Computed values

At the r2SCAN-D4//ωB97X-D3(BJ) level, the complex of V(C<sub>2</sub>H<sub>5</sub>)Cl<sub>3</sub> with Al(C<sub>2</sub>H<sub>5</sub>)<sub>2</sub>Cl formed when VCl<sub>4</sub> and Al(C<sub>2</sub>H<sub>5</sub>)<sub>3</sub> exchange ligands in the gas phase (calculated as a doublet) (remark: not checked against measurements) shows an enthalpy at 298 K relative to the separated reactants of -138.0 kJ/mol.